Calculated properties

crystal & symmetry & case & theory & remark & result \\
\hline
aqueous conversion of [Co(C4H5O6)(H2O)4]²⁺ (octahedral, singlet, ligand bound by 1 alcohol OH and 1 carboxyl O, protonated at alcohol O, carboxyl O and coordinated alcohol O) to [Co(C4H5O6)(H2O)5]²⁺ (octahedral, singlet, ligand bound by 1 carboxyl O, protonated at alcohol O ×2 and carboxyl O) & - & balanced by liquid water; ligand, in any protonation state: L-tartrate & r2SCAN-D4/SMD//B3LYP-D4 with no outer waters & not checked against measurements & standard ΔG at 25 °C 13.7 kJ mol⁻¹ \\
Ca+Ta co-substituted ZrO2 with the tetragonal P42/nmc structure (cation-site fractions: 6.25% Ca, 12.5% Ta) & - & zero stress, one Zr26Ta4Ca2O64 special quasirandom structure (SQS) & LDA & not checked against measurements & shortest cell edge in the pseudocubic setting 5.033 Å; intermediate-length cell edge in the pseudocubic setting 5.043 Å; longest pseudocubic lattice parameter 5.103 Å \\
clean Ru(0001) & - & band of the C-H stretch of CH3 bonded to C (the lower in wavenumber of 2 such; 2 modes per cell) at the reacting site after the step SiH3(NiPr2) → SiH3* + NiPr2*, cell covering 1.0 square nanometres & rev-vdW-DF2 & not checked against measurements; the product may have lower forms & I_IR per cell (E ⊥ surface) 10 km/mol \\
Ti3SiC2 (titanium silicon carbide) & P63/mmc & Mg diffusion by exchange with a vacancy, substituting for Si, as a complex with a vacant Si site & r²SCAN & - & QTAIM (Bader) net atomic charge of Mg at the saddle point 1.32 e; Mg magnetic moment at the saddle point 0.16 μ_B; saddle-point relaxation volume 8.6 Å³; nearest magnesium-silicon distance at the transition state 2.52 Å; nearest magnesium-titanium distance at the transition state 2.57 Å; nearest magnesium-carbon distance at the transition state 3.21 Å \\
sapphire (alumina) & - & La_Al-Hf_Al, charge 0, spin 1/2, about C3 symmetry, nucleus: O with 3 Al at 1.80 to 1.94 Å and 1 La at 2.16 Å, 4.05 Å from the atom with the most spin, mean of 3 alike & r2SCAN on HSE06 geometries & - & e²qQ/h for ¹⁷O 3.85 MHz; atomic spin population (Voronoi partitioning) 0.005 electrons \\
reaction SiH2Cl2* → SiH2Cl* + Cl* on Si-terminated NbSi2(10-12) precovered with 9.1 Cl per nm² & - & 1.53 nm² of surface per periodic cell & harmonic transition-state theory on r2SCAN+rVV10//rev-vdW-DF2 & the same calculation in rev-vdW-DF2 missed its lab check on clean surfaces' barriers; the surface itself rearranges; the layer rearranges into a higher form than its reference, and a lower one may exist; an adsorbed state may be short-lived; the layer has a lower arrangement that the search missed; counts from the reactant's rearranged layer; the top may be too high, as its layer is in a higher form than the reactant's; the search may have missed a lower arrangement of the layer; may include a further rebuilding of the surface; only an estimate, as no saddle converged & log10 of the reverse rate coefficient in s⁻¹ per surface site at 300 °C, for unit coverages of the reacting species -5.0 \\
antipolar orthorhombic ZrO2 (space group Pbca) in which lanthanum substitutes for 6.25% of the cations and fluorine for 3.12% of the anions & - & zero stress, one Zr30La2O62F2 special quasirandom structure (SQS) & HSE06 on r2SCAN+rVV10 geometries & not checked against measurements & energy difference from the polar Pca2_1 phase, E − E(Pca2_1) -0.5 meV per formula unit \\
borophosphosilicate glass with three B and two P to 14 Si (modelled as Si28B6P4O75) & - & reaction Si-O + HCl → Si-Cl + H-O of one molecule with one Si-O bond, mean over 3 typical bonds & rev-vdW-DF2 on r2SCAN+rVV10 geometries & barely checked against measurements; the glass is a bond-switching model; probably about 0.2 eV too low, to judge by coupled cluster on molecules; at some sites the attacked bond doesn't fully break & saddle-point energy (isolated molecule + pristine glass taken as zero) 1.59 eV; energy barrier relative to the most stable pre-reaction complex at the bond 1.91 eV \\
bare (010) face of beta-Ga2O3 & - & surface Ga atom (bonded to 5 O; 1.7 Å below the adsorbate-free surface's top heavy atom) beside reacted AlEt3 (split into C4H10Al (on Ga and O) and C2H5 (on Ga)), surface coverage 0.73 nm⁻² & PBEsol ΔSCF on r2SCAN+rVV10 geometries & its lab check passed, but had no case like this; the surface is metastable, as it has a lower form; other products may be lower & Ga 2p3/2 core-level shift with respect to the substrate line 0.39 eV \\
nitrogen adatom on bromine-terminated silicon (100)-(2×1) with one bromine atom on each dimer atom & - & coverage of 0.85 nm⁻² & RPBE-D3//r2SCAN+rVV10 & not checked against measurements; distant slab atoms move, so it may depend on the cell's size; a bond of the surface opens & adsorbate binding energy E_b (more negative = stronger binding) -4.51 eV; adsorption energy per half N2 molecule consumed, free N2 as reference 0.55 eV \\
[Hf(C5H7O2)2(OH)2(H2O)] species in an aqueous medium & - & pentagonal bipyramidal, singlet, ligand bound by 4 carbonyl O; ligand, in any protonation state: acetylacetonate & B3LYP-D4/C-PCM with no outer waters & - & shortest bond length from Hf to the ligand's carbonyl O 2.153 Å; longest bond length from Hf to the ligand's carbonyl O 2.230 Å; shortest Hf–OH bond length 2.023 Å; maximum Hf–OH bond distance 2.064 Å; Hf–OH₂ distance 2.347 Å \\
reaction Ni(tmeda)Cl2* + Al* → Ni(tmeda)Cl* + AlCl* on Al-terminated NiAl(100) & - & tmeda: tetramethylethylenediamine & optB88-vdW//rev-vdW-DF2 & the same calculation in rev-vdW-DF2 missed its lab check; the barrier may be too low, as DFT didn't follow the whole path; the barrier may be far too high, as the path may not begin at the reactant's lowest pose & activation barrier from reactants adsorbed at infinite separation 1.14 eV \\
reaction Ir(hfac)(CO)2(g) + 3 O3(g) + 9/2 H2(g) → Ir(s) + CF3CHO(g) + CO2(g) + 3 CO(g) + 3 O2(g) + CH4(g) + H2O(g) + 3 HF(g) & - & hfac: hexafluoroacetylacetonate & ωB97M(2) with measured sublimation enthalpies & the same calculation in ωB97M-V missed its lab check & change in enthalpy on reaction, ΔH, at 298 K -12.62 eV \\
reaction Mo(C6H6)2* → Mo(cyclo[CCHCHCHCHCH])(C6H6)* + H* on Si-terminated tetragonal MoSi2(112) precovered with 4.8 CH3 per nm² & - & 1.65 nm² of surface per periodic cell & harmonic transition-state theory on RPBE//rev-vdW-DF2 & the barrier may be too high, as the path starts above the reactants' lowest state; the barrier may be too low, as DFT didn't follow the whole path; DFT didn't follow the whole path; may be too fast, as any rise to the separated fragments isn't counted; the reactant is unbound in this method, so this means little & base-10 logarithm of the forward reaction rate constant in s⁻¹ at 200 °C -13.8; base-10 logarithm of the forward reaction rate constant in s⁻¹ at 300 °C -9.3; base-10 logarithm of the forward reaction rate constant in s⁻¹ at 400 °C -6.1 \\
antiferrodistortive strontium titanate & - & Cr_Ti, overall spin moment 0 μB when the defect charge is +2, 1 μB when it is +1 & r²SCAN & the same atoms are lower as another defect; depends on the cell's size; may include a distortion of the host itself; such energies were too low in their lab check & vertical emission energy for radiative electron capture at charge state +2 1.01 eV; vertical optical ionization energy, hole to the valence band, initial charge state +2 1.29 eV \\
fluorinated anatase TiO2(101) with an F coverage of 10.3 nm⁻² & - & reaction Ti* + 4 F* + H(Me2amd)(g) → Ti vacancy + TiF3(Me2amd)(g) + HF(g) (Me2amd = N,N'-dimethylacetamidinate) at a top Ti atom (originally bonded to 4 O and 2 F), simulation cell with a 1.16 nm² cross-section parallel to the surface & rev-vdW-DF2//r2SCAN+rVV10 & r2SCAN+rVV10 missed its lab check on which materials etch & ΔE_overall per atom removed 3.30 eV \\
baddeleyite (zirconia) & - & Ti_Zr-Hf_Zr, charge -1, spin 1/2, about C1 symmetry, nucleus: Ti with 7 O at 2.03 to 2.34 Å, part of the defect and with the most spin & HSE06 & not checked against measurements & ⁴⁷Ti QCC 63.1 MHz; asymmetry parameter η 0.75 \\
WOCl4 + In(CH3)3 → WO(CH3)Cl3 + In(CH3)2Cl (gas-phase ligand exchange) & - & - & ωB97M-V//ωB97X-D3(BJ) & not checked against measurements & relative enthalpy ΔH of the singlet TS in step 1 of 2 at 298 K (separated reactants as zero) -21.2 kJ mol⁻¹ \\
ordered Hf0.5Zr0.5O2 & Pc & H_i-La_Zr, C1-symmetric defect in the -2 charge state, polar orthorhombic host with alternating hafnium and zirconium (001) planes & RPBE at r2SCAN's lattice & - & d(H–Hf) at the defect (96-atom host supercell, 1 k-point) 2.041 Å \\
amorphous oxide of In and Zn in the atomic ratio 1:2 & - & O atom (bonded to 1 In and 3 Zn at 1.93 to 2.18 Å), quenched, defect-free, sample ID 5 & HSE06 on r2SCAN geometries & such values missed their lab check; a learned potential made the glass & ¹⁷O QCC (C_Q) -3.03 MHz \\
F_O in amorphous In-Ga-Zn-O (In:Ga:Zn = 4:1:1) & - & - & HISS & a learned potential made the glass; not checked against measurements; the sites that gave a value needn't be typical; some of the neutral vacancies are shallow in r2SCAN, and may ionise in a larger cell & standard deviation over sites of the Fermi level, counted upwards from the conduction band minimum, at which the ion takes two electrons and parts into a neutral O vacancy and a distant ion (charge +1) 0.14 eV \\
a Si vacancy near the interface of Si3N4 on Si(111) & - & 0.7 Å into the Si from interface 1, at a site bonded to 1 N + 3 Si & TASK & one site in one model; a nearby site is lower; a lower state of another sort isn't counted; the same calculation in HSE06 missed its lab check & 0/-1 trap level above the silicon valence band edge 0.59 eV \\
bare Ge(100), with buckled dimers (p(2×2)) & - & C atom (in C6H18N3Sn; bonded to 3 H and N; one of 6 alike) of the adsorbed product of the step Sn(NMe2)4 → Sn(NMe2)3* + NMe2*, coverage 0.78 per nm² & r2SCAN ΔSCF on r2SCAN+rVV10 geometries & its lab check passed, but had no case like this; the product may have lower forms & binding energy E_b of the carbon 1s level with respect to the vacuum level of the surface without adsorbates (calibrated to one measured line) 290.83 eV \\
RuH2(O)F2 + SiH4 → RuH3(O)F + SiH3F (gas-phase ligand exchange) & - & - & transition-state theory with Eckart tunneling on PBE0-D3(BJ)//ωB97X-D3(BJ) & not checked against measurements; a species has a lower, rearranged form & log10 of the high-pressure-limit rate constant (cm³ molecule⁻¹ s⁻¹) at 100 °C -17.4; log10 of the high-pressure-limit rate constant (cm³ molecule⁻¹ s⁻¹) at 200 °C -16.5; log10 of the high-pressure-limit rate constant (cm³ molecule⁻¹ s⁻¹) at 300 °C -16.0; log10 of the high-pressure-limit rate constant (cm³ molecule⁻¹ s⁻¹) at 400 °C -15.5 \\